Simulation summary

compound; space group; case; method; remark; result
Pb3CdSeTe3; Cm; (010) surface, 4.4 Å film; HISS; -; ionization energy 5.55 eV
Cd2SnSiAs4; I-4, No. 82; -; mBEEF; -; mean electron mass 0.04 m_e
CoPtCu4; P-3m1, No. 164; (10-10) face, 4.5 Å thick film; PET-OMat-S (machine-learned potential); -; surface energy 1.69 J/m2
KHfS2; R-3m; -; r2SCAN meta-GGA; -; "lattice constant a 3.699 Å; lattice constant c 22.16 Å; density 5.346 g/cm³; mean distance to the nearest neighbour 2.714 Å; mean distance from Hf to its 6 nearest neighbours 2.590 Å"
Ag12In3Au; Im-3m, No. 229; -; DFT (PBEsol); -; energy of formation -0.06 eV/atom
Si3C; P-3m1, No. 164; neutral C vacancy (VC), supercell size: 32 atoms; LAK; -; density of states within about 0.4 eV of the Fermi level 0.139 states/eV per atom
Hf3CrCo8; R3m, No. 160; neutral Cr-on-Co antisite defect (CrCo) (site 4 of 4), 36-atom simulation cell, with respect to the elemental phases; r2SCAN+rVV10; doubtful: it includes the strain energy of another functional's geometry; defect formation energy 0.85 eV
Sr2BiSbV2O10; P1, No. 1; -; LDA+U; doubtful: it includes the strain energy of another functional's geometry; energy of mixing from SrBiVO5 and SrSbVO5 in the P-1 structure -4.665 meV/atom
Co5Pd3; R3m; (11-20) surface, 5.2 Å film; r2SCAN meta-GGA; -; "mean distance to the nearest neighbour 2.403 Å; distance between the film's outermost nuclei 4.248 Å; shortest distance between two atoms 2.279 Å"
Ni7Ge2Si; I4/mmm, No. 139; -; DFT (PBEsol); -; "density of states within about 0.2 eV of the Fermi level 0.456 states/eV per atom; shear modulus (Hill average) 66.13 GPa; Young's modulus (Hill average) 177.7 GPa; elastic constant C11 252.1 GPa; elastic constant C12 150.0 GPa; elastic constant C13 168.8 GPa"
Y2Ge; P31m, No. 157; As at the Ge position (AsGe) (site 2 of 2), 1 out of 9; DFT (PBEsol); -; substitution energy -0.83 eV
FeSn2; Fmmm, No. 69; Cd at the Sn position (CdSn) (site 2 of 2), 1 out of 24; DFT (PBEsol); -; "lattice constant a 5.226 Å; lattice constant b 9.140 Å; lattice constant c 9.106 Å; mean distance from the doped site to its 15 nearest neighbours 3.135 Å; change in volume per atom -0.086 %"
Sr2Ca2Mg; I4/mmm, No. 139; (110) face, 14.7 Å thick film; r2SCAN+SOC; -; calculated band gap 0.00 eV
Ba2F2BrI; P4mm, No. 99; S at the Br position (SBr), 1 out of 4; N12; doubtful: it includes the strain energy of another functional's geometry; substitution energy 2.76 eV
NbAu4; I4/mmm, No. 139; (101) face, 11.4 Å thick film; DFT (PBEsol); -; surface energy 1.64 J/m2
Cd2SnBr6; C2/m, No. 12; In at the Cd position (InCd), 1 out of 8; PET-OMat-S+D3(BJ) (machine-learned potential); -; substitution energy 0.72 eV